Calculated properties

We ran PBEsol on HSE06 geometries on niobium substituting for silicon in 4H-SiC (4H polytype, charge 0, spin 1/2, on the quasi-cubic site of Si, about C1 symmetry, nucleus: Nb with 4 C at 2.02 to 2.12 Å, part of the defect and with the most spin) (remark: not fully relaxed) and found that its net spin on the atom (in its Voronoi cell) is 0.580 electrons.

We ran optB88-vdW//rev-vdW-DF2 on the Mo((CH3)3CN)2(N(CH3)2)2* → Mo(CH3C(CH2)(CH3)N)((CH3)3CN)(N(CH3)2)2* + H* step on Mo(321) with a preadsorbed NH layer of 9.0 nm⁻² (1.67 nm² cell) (remark: the same calculation in rev-vdW-DF2 missed its lab check on clean surfaces' barriers; the layer rearranges into a higher form than its reference, and a lower one may exist; it may split as it lands; the barrier may be far too high, as the path may not begin at the reactant's lowest pose; the search may have missed a lower arrangement of the layer) and found that its activation barrier from the adsorbed reactant is 2.30 eV.

When the band of the Si-N stretch of NH2 bonded to Si (2 modes per cell) at the reacting site after the step N-H* + Si(nPr)(OMe)3 → N-Si(nPr)(OMe)2* + MeOH on β-Si3N4(0001) with 6.0 NH2/nm² and 6.0 NH/nm² (1.5 nm² cell) is calculated with r²SCAN+rVV10 (remark: such values missed their lab check in r2SCAN+rVV10; the product may have lower forms), the harmonic wavenumber (intensity-weighted mean) is 843 cm-1 and the harmonic wavenumber with D in place of H is 800 cm-1.

We ran DD-r²SCAN on Pb on Ga's site in beta-Ga2O3 [C2/m] (on the Ga site with 6 O neighbours at a mean 2.00 Å, net spin 1 μB at charge 0 and 0 μB at charge -1) (remark: one charge is never the lowest (negative U)) and found that its transition level above valence band (0/-1) is 4.02 eV and its transition level below conduction band (0/-1) is 1.52 eV.

When the band of the Si-O stretch of OH bonded to Hf and Si (one mode per cell) at the reacting site after the step Hf-O-H* + SiH3(NiPr2) → Hf-O-SiH3* + HNiPr2 (earlier: HfCl4 binds at O-H and loses Cl as HCl, then H2O replaces the grafted group's Cl with OH, releasing HCl (three times)) on (101) surface of α-cristobalite SiO2 with 4.9 Q³ silanols/nm² (1.6 nm² cell) is calculated with rev-vdW-DF2 (remark: such values missed their lab check in r2SCAN+rVV10; the product may have lower forms), the harmonic wavenumber is 822 cm-1.

When the reaction Ru(CH3)Cp(CO)2* → Ru(cyclo[CCHCHCHCH])(CH3)(CO)2* + H* on Ru(0001) precovered with 10.1 H per nm² (1.59 nm² cell) is calculated with optB88-vdW//rev-vdW-DF2 (remark: the same calculation in rev-vdW-DF2 missed its lab check on clean surfaces' barriers; the search may have missed a lower arrangement of the layer), the activation barrier from the adsorbed reactant is 0.58 eV, the energy of the transition state relative to the gas-phase reactant is -1.77 eV and the energy of the transition state less that on the clean surface, both relative to the gas is 0.57 eV.

When the band of the C-H stretch of CH3 bonded to N (the higher in wavenumber of 2 such; 2 modes per cell) at the reacting site after the step SiMe3(NMe2) → SiMe3* + NMe2* on adsorbate-free W(110) (1.1 nm² cell) is calculated with rev-vdW-DF2 (remark: the product may have lower forms), the mean length of the stretching bonds is 1.109 Å.

We ran rev-vdW-DF2 on the reaction Rh(C2H4)2Cp(g) + 5 HCOOH(g) → Rh(s) + 2 C2H4(g) + 10 CO(g) + 15/2 H2(g) (remark: this method missed its lab check, putting depositions too far uphill) and found that its electronic reaction energy is 11.99 eV, its reaction free energy with each gas at 1 bar (200 °C) is 0.83 eV, its reaction free energy with each gas at 1 bar (300 °C) is -1.06 eV and its reaction free energy with each gas at 1 bar (400 °C) is -2.96 eV.

We ran r²SCAN-D4//ωB97X-D3(BJ) on the gas-phase protolysis SiH(N(CH3)2)3 + HCOOH → SiH(N(CH3)2)2(OCHO) + HN(CH3)2 (remark: the same calculation in ωB97M-V missed its lab check on activation energies) and found that its activation enthalpy at 298 K (from separated reactants, singlet path) is -36.8 kJ/mol.

We ran r2SCAN meta-GGA on an In atom (with a share of the trapped electrons; neighbours O at 2.05, 2.20, 2.39 and 2.41 Å; nearest metal In at 2.88 Å; 1.31 Å from the defect) at an O vacancy (charge 0; the missing O was bonded to 2 In and 2 Zn; nearest metals In at 1.3 Å, Zn at 2.1 Å, In at 2.4 Å, Zn at 3.1 Å and Zn at 3.1 Å) in In-Ga-Zn oxide (amorphous, 2:1:3 metal atomic ratio) (remark: such values missed their lab check, which had only other elements; a learned potential made the glass; the sign means little, as η is near 1) and found that its quadrupole coupling C_Q of ¹¹⁵In is -287 MHz and its field-gradient asymmetry η is 0.97.

We ran r2SCAN meta-GGA on an O atom (bonded to 4 Ga; 2.76 Å from the defect) at interstitial H (charge +1; as a hydroxyl; nearest metals Ga at 2.3 Å, Ga at 2.4 Å, Ga at 2.5 Å, Ga at 2.6 Å and Ga at 3.4 Å) in amorphous gallium zinc oxide with an atomic Ga:Zn ratio of 5:1 (remark: such values missed their lab check; a learned potential made the glass; includes a lasting rearrangement of the glass) and found that its quadrupole coupling C_Q of ¹⁷O is 2.02 MHz and its field-gradient asymmetry η is 0.79.

We ran ωB97M-V/SMD//B3LYP-D4 with no outer waters on the aqueous [Ge(H3SiO4)(H2O)3]⁺ ion (seesaw, singlet, ligand bound by 1 O, protonated at O ×3; ligand, in any protonation state: silicate) and found that its Wiberg bond order from Ge to the ligand's O is 0.76, its lowest Wiberg bond order from Ge to water is 0.15 and its highest Wiberg bond order from Ge to water is 0.44.

We ran one-shot HSE06 on r²SCAN+rVV10 orbitals and geometries on a freestanding (110)-oriented tetragonal Hf0.5Zr0.5O2 (P42/nmc) thin film with a thickness of 6 cation layers (indexed on a 3.6 × 3.6 × 5.2 Å cell, Hf and Zr in alternate planes, with 1 H2O taken up on each face per 26 Å² cell) (remark: the same calculation in r2SCAN+rVV10 missed its lab check; the bare film is only metastable; it may have no barrier to the lower form; only metastable) and found that its energy change from the bare film (per H2O taken up, negative if favorable) is -1.735 eV.

We ran r2SCAN meta-GGA on (111) cleavage with W replacing Ir atoms at the fracture plane in Ir [Fm-3m] (3.91 W per nm² or 1 per 4 primitive cells of the plane, neutral cell, cut between atomic planes 2.22 Å apart) and found that its rigid separation energy (at a rigid opening of 0.25 Å) is 0.584 J/m², its rigid separation energy (at a rigid opening of 0.45 Å) is 1.438 J/m², its rigid separation energy (at a rigid opening of 0.65 Å) is 2.307 J/m², its rigid separation energy (at a rigid opening of 0.9 Å) is 3.237 J/m², its rigid separation energy (at a rigid opening of 1.4 Å) is 4.448 J/m² and its rigid separation energy (at a rigid opening of 2.2 Å) is 5.201 J/m².

We ran r²SCAN+rVV10 on the etch step *Ga + *SbH2 + HCl(g) → *Ga-Cl + SbH3(g) (HCl turning SbH2 into SbH3; once the site has reacted with 2 HCl) on bare GaSb(110) (1.58 nm² cell) (remark: the saddle covers only a later part of the step) and found that its Ga-Cl distance at the transition state (a bond that the reaction forms) is 2.39 Å, its Sb-H distance at the transition state (a bond that the reaction forms) is 2.02 Å, its Cl-H distance at the transition state (a bond that the reaction breaks) is 1.53 Å, its Sb-Ga distance at the transition state (a bond that the reaction breaks, shorter of two) is 2.69 Å and its Sb-Ga distance at the transition state (a bond that the reaction breaks, longer of two) is 3.65 Å.

We ran r2SCAN meta-GGA on an O atom (bonded to 4 Zn; 2.19 Å from the defect) at an O vacancy with one H 3.6 Å away (charge -1; as H on metal; the missing O was bonded to 4 Zn; the metals nearest to the vacant site are Zn at 1.6 Å, In at 1.6 Å, Zn at 1.9 Å, Zn at 3.3 Å and Zn at 3.5 Å) in In-Ga-Zn oxide (amorphous, 1:3:6 metal atomic ratio) (remark: such values missed their lab check; a learned potential made the glass; metals trap two of the electrons, and in HSE06 such forms are almost never as stable as charge +1) and found that its quadrupole coupling C_Q of ¹⁷O is 3.95 MHz and its field-gradient asymmetry η is 0.40.